AlGa2P3 (P3m1), under uniaxial strain of -2.4% in the [1-100] direction | DFT-PBEsol | volume 20.0 Å³/atom
HfMoN2 (P-6m2) | DFT-PBE (remark: without LO-TO splitting) | highest zone-center phonon frequency 520 cm-1
NaMgGaO3 (C2/c) | DFT-PBEsol | hole mass (harmonic mean over directions) 2.270 m_e
barium metal (Ba) (Im-3m) | DFT-PBE | density 3.592 g/cm³ | mean distance to the nearest neighbour 4.353 Å | lattice constant a 5.026 Å | mean distance from the Ba site to its 8 nearest neighbours 4.353 Å; vs expt.: density = 3.59 g/cm³ (bcc, 293 K, X-ray diffraction), a = 5.015 Å (bcc)
NiAs-type chromium(II) telluride (P63/mmc), -3% (0001) biaxial strain | WC | net magnetic moment 1.63 μB/atom; vs expt.: unstrained CrTe (P63/mmc): saturation moment per atom = 1.25 μB (0 K)
hexagonal lanthanum(III) oxide (P-3m1), -1% (0001) biaxial strain | DFT-PBE | mean electronic relative permittivity 4.781; vs expt.: unstrained La2O3 (P-3m1): electronic permittivity = 4 (refractive index squared)
rock-salt SrSe (Fm-3m) | PET-MAD-S 1.6+D3(BJ) (machine-learned potential) | bulk modulus 46 GPa; vs expt.: bulk modulus = 45 GPa
NbBGe2 (R3m) | PET-MAD-S 1.6 (machine-learned potential) | formation energy 0.24 eV/atom
ZrGe2SiO8 (P1) | DFT-PBEsol | energy relative to the C2 order with 100% unlike pairs -2.621 meV/atom
VO2, sheet | DFT-r2SCAN (remark: doubtful) | density of states within about 0.2 eV of the Fermi level 0.509 states/eV per atom | largest spin moment on one atom 1.024 μB
SnGe3Br8 (P-6m2), biaxially strained by -4.5% in the (0001) plane, cell otherwise fixed | rev-vdW-DF2 | calculated band gap 1.05 eV
inverse perovskite AlSc3C | revPBE | calculated band gap 0.00 eV